Computed values

Formula	Space group	Case	Method	N(E) within ~0.4 eV of E_F [states/eV per atom]
Ti2GaC	R-3m, no. 166	neutral C monovacancy, supercell size: 28 atoms	HSE06 hybrid DFT	0.350